DFT results

r2SCAN meta-GGA gives RhScSi2 (Pnma) a mean on site force constant (Sc) of 142 N/m, a mean on site force constant (Rh) of 200 N/m and a mean on site force constant (Si) of 165 N/m.
r2SCAN meta-GGA gives orthorhombic BFe3 (Pnma) a mean on site force constant (Fe) of 195 N/m and a mean on site force constant (B) of 171 N/m.
r2SCAN+rVV10 gives In2SSe3Zn (P1) a mean on site force constant (Zn) of 98 N/m, a mean on site force constant (In) of 149 N/m, a mean on site force constant (Se) of 124 N/m and a mean on site force constant (S) of 129 N/m.
r2SCAN meta-GGA gives CuTe2 (Pa-3) a mean on site force constant (Cu) of 38 N/m and a mean on site force constant (Te) of 78 N/m.
r2SCAN+rVV10 gives BaSb2Sr2 (P-3m1) a mean on site force constant (Ba) of 43 N/m, a mean on site force constant (Sr) of 63 N/m and a mean on site force constant (Sb) of 66 N/m.
r2SCAN meta-GGA predicts that SV3 (I-42m) has a mean on site force constant (V) of 186 N/m and a mean on site force constant (S) of 228 N/m.
r2SCAN+rVV10 predicts that Pr3Au3Sb4 (I-43d) has a mean on site force constant (Pr) of 101 N/m, a mean on site force constant (Au) of 100 N/m and a mean on site force constant (Sb) of 106 N/m.
r2SCAN+U gives Ca2CoSbO6 (P21/c) a mean on site force constant (Ca) of 129 N/m, a mean on site force constant (Co) of 225 N/m, a mean on site force constant (Sb) of 570 N/m and a mean on site force constant (O) of 189 N/m.
r2SCAN+rVV10 predicts that C3H3F3NNaO3S (Pnma) has a mean on site force constant (F) of 267 N/m.
r2SCAN meta-GGA gives scheelite-type NaO4Tc (I4_1/a) a mean on site force constant (Na) of 27 N/m, a mean on site force constant (Tc) of 1111 N/m and a mean on site force constant (O) of 278 N/m.
r2SCAN meta-GGA gives Ba2Si (Fm-3m) a mean on site force constant (Ba) of 38 N/m and a mean on site force constant (Si) of 47 N/m.
r2SCAN+U predicts that monoclinic BiCrO3 has a mean on site force constant (Bi) of 183 N/m, a mean on site force constant (Cr) of 337 N/m and a mean on site force constant (O) of 179 N/m.
r2SCAN+U gives CrO8VY2 (F222) a mean on site force constant (Y) of 206 N/m, a mean on site force constant (Cr) of 732 N/m, a mean on site force constant (V) of 817 N/m and a mean on site force constant (O) of 241 N/m.
r2SCAN+rVV10 predicts that CaS5Sr4 (I4/mmm) has a mean on site force constant (Sr) of 94 N/m, a mean on site force constant (Ca) of 66 N/m and a mean on site force constant (S) of 83 N/m.
r2SCAN+rVV10 gives Br7Nb3Se (P3m1) a mean on site force constant (Nb) of 264 N/m, a mean on site force constant (Se) of 201 N/m and a mean on site force constant (Br) of 100 N/m.
r2SCAN meta-GGA predicts that AgTaS3 (Cmcm) has a mean on site force constant (Ag) of 63 N/m, a mean on site force constant (Ta) of 283 N/m and a mean on site force constant (S) of 163 N/m.
r2SCAN+rVV10 gives AgBaBiCa (F-43m) a mean on site force constant (Ba) of 66 N/m, a mean on site force constant (Ca) of 35 N/m, a mean on site force constant (Ag) of 16 N/m and a mean on site force constant (Bi) of 63 N/m.
r2SCAN meta-GGA predicts that AlB6Cr4 (Cmmm) has a mean on site force constant (Cr) of 265 N/m, a mean on site force constant (Al) of 170 N/m and a mean on site force constant (B) of 295 N/m.
r2SCAN+rVV10 predicts that Br5Hg2I4Tl5 (I4/mcm) has a mean on site force constant (Tl) of 22 N/m, a mean on site force constant (Hg) of 67 N/m, a mean on site force constant (I) of 47 N/m and a mean on site force constant (Br) of 39 N/m.
r2SCAN+rVV10 predicts that P2S7Zr (Fddd) has a mean on site force constant (Zr) of 189 N/m, a mean on site force constant (P) of 380 N/m and a mean on site force constant (S) of 165 N/m.
r2SCAN meta-GGA predicts that MnS3Sr2 (Pnma) has a mean on site force constant (Sr) of 74 N/m, a mean on site force constant (Mn) of 122 N/m and a mean on site force constant (S) of 95 N/m.
r2SCAN+rVV10 gives GeSb2Se4 (R3m) a mean on site force constant (Ge) of 75 N/m, a mean on site force constant (Sb) of 81 N/m and a mean on site force constant (Se) of 71 N/m.
r2SCAN+U gives FeGeMoO6 (P4_2nm) a mean on site force constant (Fe) of 234 N/m, a mean on site force constant (Ge) of 367 N/m, a mean on site force constant (Mo) of 487 N/m and a mean on site force constant (O) of 242 N/m.
r2SCAN meta-GGA predicts that Ba2AlH7 (C2/c) has a mean on site force constant (Ba) of 82 N/m, a mean on site force constant (Al) of 244 N/m and a mean on site force constant (H) of 58 N/m.
r2SCAN+rVV10 gives BaMgMnTe3 (Cmcm) a mean on site force constant (Ba) of 52 N/m, a mean on site force constant (Mg) of 40 N/m, a mean on site force constant (Mn) of 95 N/m and a mean on site force constant (Te) of 78 N/m.
r2SCAN meta-GGA predicts that HoScS3 (Pnma) has a mean on site force constant (Ho) of 115 N/m, a mean on site force constant (Sc) of 148 N/m and a mean on site force constant (S) of 117 N/m.
r2SCAN+U gives Br3Ce (P6_3/m) a mean on site force constant (Ce) of 93 N/m and a mean on site force constant (Br) of 60 N/m.
r2SCAN meta-GGA gives Al4O15Sr6Y2 (C2) a mean on site force constant (Sr) of 108 N/m, a mean on site force constant (Y) of 278 N/m, a mean on site force constant (Al) of 464 N/m and a mean on site force constant (O) of 203 N/m.
r2SCAN+rVV10 gives AlSb (P4_2/mnm) a mean on site force constant (Al) of 129 N/m and a mean on site force constant (Sb) of 143 N/m.
r2SCAN meta-GGA predicts that Ca5Ga2N4 (Cmce) has a mean on site force constant (Ca) of 113 N/m, a mean on site force constant (Ga) of 156 N/m and a mean on site force constant (N) of 144 N/m.
r2SCAN+U+rVV10 gives Cl6CoCs2K (Immm) a mean on site force constant (Cs) of 18 N/m, a mean on site force constant (K) of 57 N/m, a mean on site force constant (Co) of 144 N/m and a mean on site force constant (Cl) of 58 N/m.
r2SCAN meta-GGA predicts that InRh3Se2Sn (R-3m) has a mean on site force constant (Rh) of 171 N/m, a mean on site force constant (In) of 81 N/m, a mean on site force constant (Sn) of 80 N/m and a mean on site force constant (Se) of 196 N/m.